DFT results

We ran WC on Zn₅TeS₂Se₂ [No. 1] (remark: doubtful: it includes the strain energy of another functional's geometry) and found that its E_mix (ref. Zn₅S₃Se₂ and Zn₅Te₃Se₂, both C2) is 14.46 meV per atom.